r2SCAN predicts that trigonal CdHfLiB$_{3}$ (space group P-3m1) has a phonon-limited resistivity at 300 K along the best direction in r2SCAN of 14.27 μΩ cm, a ratio of the highest to the lowest resistivity by direction in r2SCAN of 6.80, a phonon-limited resistivity at 77 K by Ziman's formula in r2SCAN of 3.96 μΩ cm, a rise of the phonon-limited resistivity with temperature at 300 K in r2SCAN of 0.375 % per K, a Drude lifetime of the electrons at 300 K of 10.9 fs and a plasma energy in r2SCAN of 4.74 eV.